First-principles data

TaW [Cmmm], (100) slab, 6.5 Å film by GGA-PBEsol (remark: doubtful: it includes the strain energy of another functional's geometry) -> specific surface energy 4.08 J/m²
GeSb2Se4 [R3m], Se-site Br (next to 3 Ge), 1 in 16 by rev-vdW-DF2 -> energy of substitution -0.33 eV
cuprite-type Ag2O [Pn-3m], neutral vacant O site, 48-atom cell, Ag-rich by LDA -> defect formation energy 0.39 eV
Ga8Se5S3 [P3m1], Ga-site Si (site 5 of 8), 12.5% Si by PBE+D3(BJ) -> cell parameter a 3.704 angstrom, length of lattice vector c 31.06 angstrom, avg. dopant–NN distance (4 neighbors) 2.398 angstrom, relative change in volume per atom -0.971 %
LiI [Fm-3m] by GGA-PBE -> theoretical bandgap energy 4.25 eV [measured: band gap = 6.1 eV (NaCl structure)]
2H-SnS2, sheet, 1 layer by PBE+D3(BJ) -> ΔEf -0.48 eV/atom
HfCoNiSi2 [C2/m], neutral Co on the Hf site, 30-atom cell by GGA-PBEsol -> average DOS within approximately ±0.4 eV of the Fermi level 0.656 states/eV per atom, electron spin polarization in an energy window around EF -3.34 %, total spin magnetic moment of the cell 0.588 μB, maximum spin magnetic moment on a single atom 0.559 μB
W4SeTe7 [Pm], sheet, 1 layer by optB86b-vdW -> workfunction 4.49 eV